Interstitial Pt (Ptᵢ) in alpha-Al₂O₃ (charge +1, spin 1/2, about C1 symmetry, nucleus: O with 4 Al at 1.86 to 1.99 Å, 2.48 Å from the atom with the most spin) was studied in r²SCAN on HSE06 geometries, where its nuclear quadrupole coupling constant of ¹⁷O equals 2.91 MHz and its ∫(ρ↑ − ρ↓) dV over the atom's Voronoi cell equals -0.010 electrons.

Within hybrid DFT (HSE06), Ti on Hf's site next to Zr on Hf's site in monoclinic HfO2 in P21/c (charge -2, spin 1, about C1 symmetry, nucleus: O with 3 Hf at 2.10 to 2.19 Å and 1 Ti at 2.25 Å, 2.25 Å from the atom with the most spin) (remark: the sign means little, as η is near 1) is found to have a nuclear quadrupole coupling constant of ¹⁷O of -0.65 MHz and an asymmetry of the EFG tensor of 0.90.

The F–F complex (F_O–Fᵢ) in m-O₂Zr (charge -1, spin 1/2, on the O site with 3 Zr at a mean 2.09 Å, about C1 symmetry, nucleus: O with 4 Zr at 2.13 to 2.30 Å, 2.3 Å from the atom with the most spin) was studied in r²SCAN on HSE06 geometries, where its nuclear quadrupole coupling constant of ¹⁷O equals -0.88 MHz and its ∫(ρ↑ − ρ↓) dV over the atom's Voronoi cell equals 0.033 electrons.